Calculated properties

RPBE//rev-vdW-DF2 run on decomposition of surface-bound NBN to surface-bound BN and nitrogen adatom on Ru(10-15) (remark: the barrier may be too low, as DFT didn't follow the whole path) finished: transition-state energy relative to the adsorbed reactant = 1.06 eV
r2SCAN+rVV10//rev-vdW-DF2 run on elementary step SiCl3CH3(ad) → CH3(ad) + SiCl3(ad) on HfSi(210) terminated by Si atoms (axis order b < c < a) (remark: the same calculation in rev-vdW-DF2 missed its lab check; only an estimate, as no saddle converged) finished: transition-state energy relative to the adsorbed reactant = 1.01 eV, transition-state level on the energy profile, with the gas-phase reactant as zero = 0.25 eV
rev-vdW-DF2 run on decomposition of adsorbed Ta(N(CH3)2)(NH3) to adsorbed Ta(NH3) and N(CH3)2 on the nitrogen-terminated (10-11) surface of ε-TaN (remark: this method missed its lab check) finished: transition-state energy relative to the adsorbed reactant = 0.86 eV
rev-vdW-DF2 run on CH3CH* dissociation into CH3* and CH* on Mo(110) (remark: this method missed its lab check) finished: transition-state energy relative to the adsorbed reactant = 0.98 eV
r2SCAN+rVV10//rev-vdW-DF2 run on the reaction CH2CO* → CHCO* + H* on Ni(111) (remark: the same calculation in rev-vdW-DF2 missed its lab check) finished: transition-state energy relative to the adsorbed reactant = 0.49 eV, transition-state level on the energy profile, with the gas-phase reactant as zero = -1.16 eV
optB88-vdW//rev-vdW-DF2 run on CH2OH* → CH2* + OH* step on ruthenium/silicon-terminated CsCl-type RuSi(110) (remark: the same calculation in rev-vdW-DF2 missed its lab check) finished: transition-state energy relative to the adsorbed reactant = 0.25 eV
optB88-vdW//rev-vdW-DF2 run on NHNH_ad → 2 NH_ad on Rh(211) (remark: the same calculation in rev-vdW-DF2 missed its lab check) finished: transition-state energy relative to the adsorbed reactant = 0.77 eV, transition-state level on the energy profile, with the gas-phase reactant as zero = -1.77 eV
rev-vdW-DF2 run on the reaction TiHCpCl2* → TiCpCl2* + H* on Al-terminated Al3Ti(110) (remark: this method missed its lab check) finished: transition-state energy relative to the adsorbed reactant = 0.54 eV
r2SCAN+rVV10//rev-vdW-DF2 run on AlH(CH3)2Br* → Al(CH3)2Br* + H* step on the Al-terminated γ-TiAl(110) slab (remark: the same calculation in rev-vdW-DF2 missed its lab check; a bond is so stretched that an adsorbate may be little more than its pieces; the saddle has no imaginary mode on a rigid slab; the slab's lower magnetic state isn't used) finished: transition-state energy relative to the adsorbed reactant = 0.01 eV
optB88-vdW//rev-vdW-DF2 run on Cl atom transfer from adsorbed SiClF to the Si-terminated Mo5Si3(110) surface, leaving SiF* (remark: the same calculation in rev-vdW-DF2 missed its lab check) finished: transition-state energy relative to the adsorbed reactant = 0.86 eV
RPBE//rev-vdW-DF2 run on the reaction CHCHCHC* → CHCHC* + CH* on Ir(111) finished: transition-state energy relative to the adsorbed reactant = 0.93 eV
optB88-vdW//rev-vdW-DF2 run on reaction Al(acac)Cl* → AlCl* + acac* on Al-terminated RuAl(100), acac: acetylacetonate (remark: the same calculation in rev-vdW-DF2 missed its lab check) finished: transition-state energy relative to the adsorbed reactant = 1.87 eV
optB88-vdW//rev-vdW-DF2 run on dissociation step SiH3SiH2SiH2(a) → SiH3SiH2(a) + SiH2(a) on the Si-terminated C49-TiSi2(021) slab (bulk cell with a < c < b) (remark: the same calculation in rev-vdW-DF2 missed its lab check) finished: transition-state energy relative to the adsorbed reactant = 0.68 eV
RPBE//rev-vdW-DF2 run on reaction CN* → C* + N* on Si-terminated tetragonal MoSi2(112) (remark: the surface itself rearranges; a much lower path may exist) finished: transition-state energy relative to the adsorbed reactant = 2.33 eV
optB88-vdW//rev-vdW-DF2 run on surface step Al(Me-amd)I2* → AlI2* + Me-amd* on the Al/Co-terminated CoAl(110) surface, Me-amd: N,N'-dimethylacetamidinate (remark: the same calculation in rev-vdW-DF2 missed its lab check; an adsorbate has partly split; close to its periodic image, so may depend on the cell's size; only an estimate, as no saddle converged; further bonds break past the saddle) finished: transition-state energy relative to the adsorbed reactant = 2.68 eV
r2SCAN+rVV10//rev-vdW-DF2 run on reaction SiFI* → SiI* + F* on Si-terminated ZrSi2(021) (axes c < a < b) (remark: the same calculation in rev-vdW-DF2 missed its lab check) finished: transition-state energy relative to the adsorbed reactant = 0.74 eV
rev-vdW-DF2 run on CH3CH(CH3)NC(CH2)NCH(CH3)CH3* → CH3CH(CH3)NCCH2* + CH3CH(CH3)N* on Si-terminated NiSi2(111) (remark: this method missed its lab check) finished: transition-state energy relative to the adsorbed reactant = 0.98 eV
RPBE//rev-vdW-DF2 run on reaction Ti(N(CH3)2)2(NH)Cl2* → Ti(N(CH3)2)2(NH)Cl* + Cl* on N/Ti-terminated TiN(100) finished: transition-state energy relative to the adsorbed reactant = 0.45 eV
r2SCAN+rVV10//rev-vdW-DF2 run on the reaction Al(CH3)2(Cp)* → Al(CH3)2* + (Cp)* on Al/Sc-terminated Al3Sc(111) (remark: the same calculation in rev-vdW-DF2 missed its lab check) finished: transition-state energy relative to the adsorbed reactant = 0.19 eV, transition-state level on the energy profile, with the gas-phase reactant as zero = -1.23 eV
r2SCAN+rVV10//rev-vdW-DF2 run on Ir–I bond breaking in IrI* to yield Ir* and I* on Si-terminated IrSi(011) (crystal axes b < a < c) (remark: the same calculation in rev-vdW-DF2 missed its lab check; the top lies below the separated reactants or products) finished: transition-state energy relative to the adsorbed reactant = 0.57 eV
RPBE//rev-vdW-DF2 run on I atom transfer from adsorbed SiIN(CH3)2 to the Si-terminated NbSi2(10-12) surface, leaving SiN(CH3)2* finished: transition-state energy relative to the adsorbed reactant = 0.26 eV
RPBE//rev-vdW-DF2 run on reaction CoCp(CO)2* → Co(cyclo[CCHCHCHCH])(CO)2* + H* on Si-terminated CoSi2(111) precovered with 1.3 Co(Cp) per nm², 1.49 nm² cell (remark: an adsorbed state may be short-lived; the reactant is unbound in this method, so this means little) finished: transition-state energy relative to the adsorbed reactant = 0.92 eV
optB88-vdW//rev-vdW-DF2 run on elementary step SiFN(CH3)2* → N(CH3)2* + SiF* on NiSi(111) with mixed Ni/Si termination (remark: the same calculation in rev-vdW-DF2 missed its lab check; the surface itself rearranges) finished: transition-state energy relative to the adsorbed reactant = 0.54 eV
optB88-vdW//rev-vdW-DF2 run on CH2CHCH_ads → CHCHCH_ads + H_ads on silicon-terminated tetragonal WSi2(112) (remark: the same calculation in rev-vdW-DF2 missed its lab check) finished: transition-state energy relative to the adsorbed reactant = 1.46 eV
rev-vdW-DF2 run on BO(a) → B(a) + O(a) dissociation step on the Al/Ir-terminated IrAl(110) facet (remark: this method missed its lab check) finished: transition-state energy relative to the adsorbed reactant = 1.78 eV
RPBE//rev-vdW-DF2 run on CHCHC* → CHC* + CH* step on the Ni-terminated (100) facet of δ-Ni2Si, indexed with b < a < c finished: transition-state energy relative to the adsorbed reactant = 2.00 eV
RPBE//rev-vdW-DF2 run on elementary step cyclo[CH(SiH3)CHCHCHCH]* → cyclo[CH(SiH2)CHCHCHCH]* + H* over Si-terminated PtSi(011) (lattice parameters b < a < c) (remark: DFT didn't follow the whole path) finished: transition-state energy relative to the adsorbed reactant = 0.80 eV, transition-state level on the energy profile, with the gas-phase reactant as zero = -0.15 eV
RPBE//rev-vdW-DF2 run on decomposition of surface-bound CH3CH2CH2CH to surface-bound CH3CH2CH2C and hydrogen adatom on Co(0001) finished: transition-state energy relative to the adsorbed reactant = 0.05 eV
optB88-vdW//rev-vdW-DF2 run on I atom transfer from adsorbed SiBr2I2 to the Si-terminated Mo3Si(110) surface, leaving SiBr2I* (remark: the same calculation in rev-vdW-DF2 missed its lab check; the barrier may be too low, as DFT didn't follow the whole path; the saddle is mainly another motion than the bond's breaking) finished: transition-state energy relative to the adsorbed reactant = 0.32 eV, transition-state level on the energy profile, with the gas-phase reactant as zero = -2.03 eV
r2SCAN+rVV10//rev-vdW-DF2 run on bond-breaking step that turns adsorbed SiHCl3 into adsorbed SiCl3 plus hydrogen adatom on Co/Si-terminated CoSi(100) (remark: the same calculation in rev-vdW-DF2 missed its lab check; a pose with a barely broken bond is lower; it probably has a faster way to split; an earlier saddle may be higher; the slab's lower magnetic state isn't used; further bonds break past the saddle; the top lies below the separated reactants or products) finished: transition-state energy relative to the adsorbed reactant = -0.05 eV
RPBE//rev-vdW-DF2 run on Cl atom transfer from adsorbed AlCl3F to the Al-terminated Al3Ta(110) surface, leaving AlCl2F* finished: transition-state energy relative to the adsorbed reactant = 0.00 eV
rev-vdW-DF2 run on dissociation of adsorbed MoF5 into adsorbed MoF4 and F on Mo/N-terminated β-Mo2N(001) (remark: this method missed its lab check; it probably has a faster way to split) finished: transition-state energy relative to the adsorbed reactant = 0.94 eV, transition-state level on the energy profile, with the gas-phase reactant as zero = -4.54 eV